Simulation summary

Compound & Symmetry & System & Functional & Remark & Result \\
\hline
monoclinic HfO2 & P21/c & copper substitutional on hafnium, total magnetic moment 2 μB for q = -1 and 1 μB for q = -2, metastable configuration at q = -2 & DFT (r2SCAN) & the spin is unsure; such barriers missed their lab check, and real ones can be far lower & electron capture barrier from Marcus theory (initial charge state -1) 1.47 eV \\
wurtzite GaN & P63mc & iridium substitutional on gallium, μ_tot(q = +2) = 0 μB, μ_tot(q = +1) = 1 μB & DD-r²SCAN & such barriers missed their lab check, and real ones can be far lower & electron capture barrier from Marcus theory (initial charge state +2) 0.88 eV; height of the crossing point above the initial-state minimum in the configuration coordinate diagram, hole capture at q = +1 0.36 eV; E_b (Marcus), hole capture, q = +1 0.30 eV \\
diamond cubic Si & Fd-3m & interstitial Zr, net spin 2 μB at charge +2 and 3 μB at charge +1 & DFT (r2SCAN) & the spin is unsure; such barriers missed their lab check, and real ones can be far lower & electron capture barrier from Marcus theory (initial charge state +2) 1.72 eV; height of the crossing point above the initial-state minimum in the configuration coordinate diagram, hole capture at q = +1 0.01 eV; E_b (Marcus), hole capture, q = +1 0.01 eV \\
alpha-quartz SiO2 & - & interstitial nitrogen, total magnetic moment 1 μB for q = -2 and 0 μB for q = -3, metastable configuration at q = -2 & DFT (r2SCAN) & one charge is never the lowest (negative U); an unsure charge correction; the carrier moves to other atoms on the way, and a lower barrier may exist; one vibration describes it poorly; such barriers missed their lab check, and real ones can be far lower & E_b (Marcus), hole capture, q = -3 1.01 eV \\
beta-Si3N4 & - & interstitial hydrogen neighboring interstitial oxygen, total magnetic moment 1 μB for q = 0 and 0 μB for q = -1, metastable configuration at q = -1 & DD-r²SCAN & one charge is never the lowest (negative U); such barriers missed their lab check, and real ones can be far lower & electron capture barrier from Marcus theory (initial charge state 0) 2.15 eV; E_b (Marcus), hole capture, q = -1 0.03 eV \\
4H-SiC & P63mc & Cd on Si's site, on the hexagonal site of Si, net spin 2 μB at charge 0 and 1 μB at charge -1 & DD-r²SCAN & such barriers missed their lab check, and real ones can be far lower & E_b (Marcus), hole capture, q = -1 0.47 eV \\
α-Al2O3 & - & interstitial hydrogen, μ_tot(q = +1) = 0 μB, μ_tot(q = 0) = 1 μB & hybrid DFT (HSE06) & one charge is never the lowest (negative U); other motions may carry the capture; one vibration describes it poorly; from an extrapolated curve; such barriers missed their lab check, and real ones can be far lower & E_b (Marcus), hole capture, q = 0 0.19 eV \\
bixbyite In2O3 & - & nickel substitutional on indium, In site in a shell of 6 O, mean radius 2.18 Å, charge states +1 and 0 with net moments of 0 μB and 1 μB respectively & HISS & a lower electronic state was found; such barriers missed their lab check, and real ones can be far lower & electron capture barrier from Marcus theory (initial charge state +1) 0.27 eV \\